Formula, Case, Method, Remark, Result
nitrogen substituting for oxygen near the interface of amorphous SiO2 on amorphous InGaZnO4, "3.0 Å into the amorphous InGaZnO4 from interface 1, at a site bonded to 1 Ga + 1 In + 2 Zn", r2SCAN, one site in one model; includes a wider rearrangement of the stack; not converged with the cell's size; its depth differs with its charge; the same calculation in HSE06 missed its lab check, effective U for charge state +1 1.06 eV; effective U for charge state 0 -0.37 eV
O vacancy near the interface of amorphous Al2O3 on monolayer MoS2, "2.1 Å into the amorphous Al2O3 from interface 1, at a site bonded to 3 Al", r2SCAN+rVV10, one site in one model; a nearby site is lower; a lower state of another sort isn't counted; includes a wider rearrangement of the stack; not converged with the cell's size; an unsure charge correction; a lower structure may be missing; the same calculation in HSE06 missed its lab check, effective U for charge state +1 -0.33 eV